Crystal, Space group, System, experiment, Functional, Remark, Result
Mn-Pd-Au compound Mn₂Pd₃Au₆, #12, "(001) surface, 9.8 Å film", -, PBEsol, -, mean distance to the nearest neighbour 2.761 Å; distance between the film's outermost nuclei 8.794 Å; shortest distance between two atoms 2.714 Å
AsGa₄Sb₃, #115, -, "GaAs0.25Sb0.75 (alloy, F-43m): band gap 0.68 eV (polycrystal, 300 K, optical)", HSEsol, -, calculated widest gap near the Fermi level 0.590 eV; calculated gap between filled and empty levels 0.590 eV
Mn-Sn compound MnSn₄, #69, "neutral oxygen in an interstitial position, 30-atom cell, Mn-rich", -, HSE06, doubtful: it includes the strain energy of another functional's geometry, formation energy -0.89 eV
Be-Ti compound BeTi, #221, "neutral vacant beryllium site, 64-atom cell, Be-rich", -, PBEsol, -, formation energy 1.73 eV
Ti-Mo-Zn compound Ti₅MoZn₄, #123, -, -, SevenNet-l3i5 (machine-learned potential), -, bulk modulus 117 GPa
AsGa₂In₅Sb₆, #8, "substitutional lead impurity at the gallium site (next to 1 As and 3 Sb), 1 in 6", -, r2SCAN, -, lattice constant a 7.873 Å; lattice constant b 4.546 Å; lattice constant c 25.96 Å; mean distance from the doped site to its 4 nearest neighbours 2.920 Å; change in volume per atom 1.796 %
Au-Ni-Sn compound AuNi₃Sn₃, #8, "(010) surface, 8.0 Å film", -, PBEsol, -, density of states within about 0.2 eV of the Fermi level 0.632 states/eV per atom
Ca-Mg-Al-Ga compound Ca₂Mg₁₀Al₃Ga, #5, -, -, PBEsol, doubtful: the cell and its end members may not have kept one structure, energy of mixing from CaMg5Ga2 and CaMg5Al2 in the Immm structure 13.38 meV/atom
titanium chromium nitride TiCrN, #129, "neutral vacant nitrogen site, 24-atom cell, from the pure elements", -, PET-OMat-S (machine-learned potential), -, formation energy 2.99 eV
ZnGeO3, Pnma, "Si substituting for Ge, 1 in 8", -, HSE06, doubtful: it includes the strain energy of another functional's geometry, substitution energy -2.80 eV
Cr-Pd-Au compound CrPdAu₂, #123, "neutral gold on the chromium site, 32-atom cell", -, PBEsol, -, mean outward shift of the defect site's first shell of neighbours 0.033 Å; largest shift of a host atom 0.034 Å
Ti4NiPt3Ge4, P-43m, -, -, r2SCAN+rVV10, -, formation energy -0.90 eV/atom
Ti-Nb-Mo-Al compound Ti₃NbMoAl₃, #99, -, -, PBEsol, -, density of states within about 0.4 eV of the Fermi level 0.971 states/eV per atom
Sr-Mg-Pt-Sn compound SrMgPt₂Sn, #119, -, -, r2SCAN, -, lattice constant a 4.361 Å; lattice constant c 11.68 Å
Sc-Hf-Zr-Co compound Sc₄Hf₅ZrCo₄, #1, -, -, HSE06, -, calculated band gap 0.00 eV
O₄SiTi, #88, -, -, PBEsol, doubtful: it relaxed to a cell whose proportions differ from the given one's by over 8%, hole mass (harmonic mean over directions) 1.399 m_e
AsI₅Pb₄, #12, "(100) surface, 9.6 Å film", -, HISS+SOC, -, calculated band gap 0.98 eV
Y-Rh-Zn compound Y₂RhZn₆, #164, "(112̄0) surface, 11.1 Å film", -, r2SCAN+SOC, doubtful: it includes the strain energy of another functional's geometry, surface energy 1.31 J/m2
hafnium zirconium titanium nitride HfZrTi₂N₄, #166, -, -, PET-OMat-S (machine-learned potential), -, shear modulus (Hill average) 142.1 GPa; Young's modulus (Hill average) 358.2 GPa; elastic constant C11 425.9 GPa; elastic constant C12 147.1 GPa; elastic constant C13 171.0 GPa; elastic constant C33 412.4 GPa
AsIn₇N₃P₃, #8, "substitutional lead impurity at the indium site (site 3 of 7), 1 in 14", -, HSE06, -, substitution energy 1.80 eV
sodium titanium fluoride Na₂TiF₆, #162, "neutral sodium self-interstitial, 27-atom cell", -, PBEsol, -, net spin moment of the cell 1 μB; largest spin moment on one atom 0.259 μB
HfZrTiPd4As4, Pm, "Sc substituting for Zr, 1 in 4", -, r2SCAN+D3(BJ), -, calculated gap between filled and empty levels 0.000 eV
Ca-Rh-Pt compound Ca₂Rh₃Pt, #166, "substitutional magnesium impurity at the calcium site, 1 in 8", -, PBEsol, -, substitution energy 0.72 eV
Ag-Cu compound Ag₃Cu, #123, "(110) surface, 8.0 Å film", -, HSE03, -, work function 4.00 eV